* perovskite PbTiO3, (001) film at -3% biaxial strain, space group P4mm, pseudocubic axes a ≤ b: PBEsol on r2SCAN+rVV10 geometries (remark: this method missed its lab check; functionals give different forms of the perovskite cell) ε∞,aa 7.22, ε∞ along b 7.22, optical permittivity ε∞ along c 6.66
* perovskite SrTiO3 with 1 Ti replaced by Zr in a supercell of 4 formula units, (111) film biaxially strained by 0%, P1 structure, pseudo-cubic cell with a ≤ b ≤ c: PBEsol on r2SCAN+rVV10 geometries (remark: this method missed its lab check; for one orientation of the dopants) ε∞,aa 5.64, ε∞ along b 5.64, optical permittivity ε∞ along c 5.52
* N-doped anatase TiO2 (2 N on O sites and 1 O vacancy per 8 formula units), most stable ordering identified (C2/m), optimized at zero stress, undistorted anatase axes labeled so that a ≤ b: GGA-PBEsol (remark: the same calculation in PBEsol on the r2SCAN+rVV10 structure missed its lab check) ε∞,aa 6.33, ε∞ along b 6.39, optical permittivity ε∞ along c 6.35
* anatase-phase TiO2 with 1 Ti replaced by Ba and 2 O replaced by F in a cell of 16 formula units, most stable ordering identified (P-4m2), optimized at zero stress, undistorted anatase axes labeled so that a ≤ b: LDA (remark: the same calculation in PBEsol on the r2SCAN+rVV10 structure missed its lab check) ε∞,aa 6.22, ε∞ along b 6.22, optical permittivity ε∞ along c 5.89
* BaTiO3 perovskite (2 Al_Ti + 1 O vacancy per 8 f.u.), lowest-energy config. found, stress = 0, SG P4mm, pseudocubic a ≤ b ≤ c: LDA (remark: the same calculation in PBEsol on the r2SCAN+rVV10 structure missed its lab check) ε∞,aa 5.82, ε∞ along b 5.82, optical permittivity ε∞ along c 5.49
* perovskite SrTiO3 with 4 Ti replaced by Hf in a supercell of 8 formula units, single SQS, fully relaxed, space group Cc, pseudocubic a ≤ b ≤ c: PBEsol on r2SCAN+rVV10 geometries (remark: this method missed its lab check) ε∞,aa 5.14, ε∞ along b 5.11, optical permittivity ε∞ along c 5.11
* superlattice of alternating rutile TiO2 and SiO2 layers in the (110) orientation, 2 and 2 cation planes in turn, stress-free, space group Pma2, the ideal rutile cell's axes a ≤ b: GGA-PBEsol (remark: the same calculation in PBEsol on the r2SCAN+rVV10 structure missed its lab check) ε∞,aa 5.28, ε∞ along b 5.28, optical permittivity ε∞ along c 6.36
* 8-formula-unit CaTiO3 perovskite supercell with 1 Mg substituted for Ti and 2 La for Ca, zero-stress geometry in P1, lowest-energy atomic arrangement found, axes chosen so that apc ≤ bpc ≤ cpc: GGA-PBEsol (remark: the same calculation in PBEsol on the r2SCAN+rVV10 structure missed its lab check) ε∞,aa 5.84, ε∞ along b 5.76, optical permittivity ε∞ along c 5.74
* Sr3Ti2O7 in the Ruddlesden-Popper structure with 2 substitutional Hf on the Ti sublattice per 2-formula-unit cell, lowest arrangement found, stress-free, space group Cc, the ideal Ruddlesden-Popper cell's axes a ≤ b: LDA (remark: the same calculation in PBEsol on the r2SCAN+rVV10 structure missed its lab check) ε∞,aa 4.79, ε∞ along b 4.79, optical permittivity ε∞ along c 4.73
* Ga-substituted rutile TiO2 (12-f.u. supercell, 2 Ga_Ti, 1 oxygen vacancy), lowest arrangement found, stress-free, space group Pmm2, the ideal rutile cell's axes a ≤ b: LDA (remark: the same calculation in PBEsol on the r2SCAN+rVV10 structure missed its lab check) ε∞,aa 6.43, ε∞ along b 6.43, optical permittivity ε∞ along c 7.66
* rutile GeO2, stress-free, space group P42/mnm, the ideal rutile cell's axes a ≤ b: PBEsol on r2SCAN+rVV10 geometries (remark: this method missed its lab check) ε∞,aa 4.24, ε∞ along b 4.24, optical permittivity ε∞ along c 4.55
* perovskite SrSnO3, (110) film at -2% biaxial strain, space group Pnma, pseudocubic axes a ≤ b: GGA-PBEsol (remark: the same calculation in PBEsol on the r2SCAN+rVV10 structure missed its lab check) ε∞,aa 4.43, ε∞ along b 4.43, optical permittivity ε∞ along c 4.38
* a (111) superlattice of rock-salt MgO and BeO, 1 and 1 cation planes in turn, stress-free, space group R32, pseudocubic axes a ≤ b ≤ c: LDA (remark: the same calculation in PBEsol on the r2SCAN+rVV10 structure missed its lab check; the rock-salt cell is probably only metastable; the structure is a saddle, not a minimum) ε∞,aa 3.36, ε∞ along b 3.36, optical permittivity ε∞ along c 3.36
* TiO2 (anatase, 12 f.u.) with 1 of the Ti sites occupied by Ba and 1 of the O sites vacant, lowest in energy of the arrangements tried, cell shape and volume relaxed, space group P1, parent anatase cell axes with a ≤ b: PBEsol on r2SCAN+rVV10 geometries (remark: this method missed its lab check; the anatase cell is partly reconstructed) ε∞,aa 5.97, ε∞ along b 6.25, optical permittivity ε∞ along c 5.68
* anatase TiO2 co-doped with 1 Al and 1 V on Ti sites per 8 formula units, most stable ordering identified (P-42m), optimized at zero stress, undistorted anatase axes labeled so that a ≤ b: LDA (remark: the same calculation in PBEsol on the r2SCAN+rVV10 structure missed its lab check) ε∞,aa 6.78, ε∞ along b 6.78, optical permittivity ε∞ along c 6.45
* rutile TiO2 with 2 In for Ti and 2 Cl for O in 8 formula units, lowest arrangement found, stress-free, space group Imma, the ideal rutile cell's axes a ≤ b: GGA-PBEsol (remark: the same calculation in PBEsol on the r2SCAN+rVV10 structure missed its lab check) ε∞,aa 6.16, ε∞ along b 6.16, optical permittivity ε∞ along c 6.79
* BaSnO3 perovskite, (110) film at +2% biaxial strain, space group Cmmm, pseudocubic axes a ≤ b: PBEsol on r2SCAN+rVV10 geometries (remark: this method missed its lab check) ε∞,aa 5.13, ε∞ along b 5.13, optical permittivity ε∞ along c 5.24
* Ruddlesden-Popper Sr2TiO4, (001) film clamped to the lattice of SrRuO3, space group I4/mmm, the ideal Ruddlesden-Popper cell's axes a ≤ b: PBEsol on r2SCAN+rVV10 geometries (remark: this method missed its lab check) ε∞,aa 5.11, ε∞ along b 5.11, optical permittivity ε∞ along c 4.83
* perovskite SrTiO3, (001) film clamped to the lattice of CaRuO3, space group I4cm, pseudocubic axes a ≤ b: PBEsol on r2SCAN+rVV10 geometries (remark: this method missed its lab check) ε∞,aa 6.23, ε∞ along b 6.23, optical permittivity ε∞ along c 5.74
* perovskite SrTiO3 with 1 Ti replaced by Hf in a supercell of 8 formula units, stress-free, space group R3, pseudocubic axes a ≤ b ≤ c: GGA-PBEsol (remark: the same calculation in PBEsol on the r2SCAN+rVV10 structure missed its lab check) ε∞,aa 5.76, ε∞ along b 5.76, optical permittivity ε∞ along c 5.76
* Al-substituted rutile TiO2 (16-f.u. supercell, 2 Al_Ti, 1 oxygen vacancy), lowest arrangement found, (001) film at -2% biaxial strain, space group Fmm2, the ideal rutile cell's axes a ≤ b: PBEsol on r2SCAN+rVV10 geometries (remark: this method missed its lab check; the rutile cell can't hold a distortion that may lower it) ε∞,aa 6.38, ε∞ along b 6.38, optical permittivity ε∞ along c 7.66
* rutile-phase TiO2, (110) film at -3% biaxial strain, space group Imma, the ideal rutile cell's axes a ≤ b: PBEsol on r2SCAN+rVV10 geometries (remark: this method missed its lab check; functionals give different space groups) ε∞,aa 6.87, ε∞ along b 6.87, optical permittivity ε∞ along c 8.26
* (111)-oriented SrTiO3/LaScO3 perovskite superlattice, 1 and 1 cation planes in turn, stress-free, space group Pc, pseudocubic axes a ≤ b ≤ c: GGA-PBEsol (remark: the same calculation in PBEsol on the r2SCAN+rVV10 structure missed its lab check) ε∞,aa 5.42, ε∞ along b 5.47, optical permittivity ε∞ along c 5.47
* anatase TiO2 with 2 Al for Ti and 1 Mo for Ti in 16 formula units, lowest arrangement found, stress-free, space group P-4m2, the ideal anatase cell's axes a ≤ b: PBEsol on r2SCAN+rVV10 geometries (remark: this method missed its lab check) ε∞,aa 6.42, ε∞ along b 6.42, optical permittivity ε∞ along c 5.99
* rutile-phase TiO2, (100) film strained 50% of the way to the lattice of SnO2, space group Pnn2, the ideal rutile cell's axes: PBEsol on r2SCAN+rVV10 geometries (remark: this method missed its lab check) ε∞,aa 7.16, ε∞ along b 7.54, optical permittivity ε∞ along c 7.96
* anatase TiO2 with 1 La for Ti and 1 V for Ti in 8 formula units, lowest arrangement found, stress-free, space group P1, the ideal anatase cell's axes a ≤ b: GGA-PBEsol (remark: the same calculation in PBEsol on the r2SCAN+rVV10 structure missed its lab check; functionals give different space groups) ε∞,aa 6.12, ε∞ along b 6.13, optical permittivity ε∞ along c 5.45
* KTaO3 perovskite, (001) epitaxial film at a biaxial misfit strain of -1%, P4mm phase, pseudocubic axes chosen so that a ≤ b: PBEsol on r2SCAN+rVV10 geometries (remark: this method missed its lab check) ε∞,aa 5.40, ε∞ along b 5.40, optical permittivity ε∞ along c 5.33
* RP-structured Ca3Zr2O7, unstressed polar Cmc2₁ phase, ideal Ruddlesden-Popper axes with a ≤ b: LDA (remark: the same calculation in PBEsol on the r2SCAN+rVV10 structure missed its lab check) ε∞,aa 4.42, ε∞ along b 4.42, optical permittivity ε∞ along c 4.31
* Zr-alloyed anatase TiO2 with 5 Zr on the Ti sublattice per 8 formula units, one quasirandom arrangement, vanishing stress tensor, sp. gr. P2, ideal anatase crystal axes labeled so that a ≤ b: GGA-PBEsol (remark: the same calculation in PBEsol on the r2SCAN+rVV10 structure missed its lab check) ε∞,aa 5.33, ε∞ along b 5.33, optical permittivity ε∞ along c 4.93
* perovskite SrTiO3 with 4 Ba for Sr in 8 formula units, one quasi-random cell, (001) film at 0% biaxial strain, space group Cc, pseudocubic axes a ≤ b: GGA-PBEsol (remark: the same calculation in PBEsol on the r2SCAN+rVV10 structure missed its lab check; for one orientation of the dopants) ε∞,aa 6.12, ε∞ along b 6.12, optical permittivity ε∞ along c 6.12
* perovskite SrTiO3 with 4 Sr replaced by Ba in a supercell of 8 formula units, one quasi-random cell, (001) film clamped to the lattice of LaNiO3, space group P42mc, pseudocubic axes a ≤ b: LDA (remark: the same calculation in PBEsol on the r2SCAN+rVV10 structure missed its lab check; functionals give different forms of the perovskite cell; for one orientation of the dopants) ε∞,aa 6.05, ε∞ along b 6.05, optical permittivity ε∞ along c 5.12
* rutile-phase TiO2, (110) film strained 50% of the way to the lattice of IrO2, space group Cmm2, the ideal rutile cell's axes a ≤ b: GGA-PBEsol (remark: the same calculation in PBEsol on the r2SCAN+rVV10 structure missed its lab check) ε∞,aa 7.34, ε∞ along b 7.34, optical permittivity ε∞ along c 7.98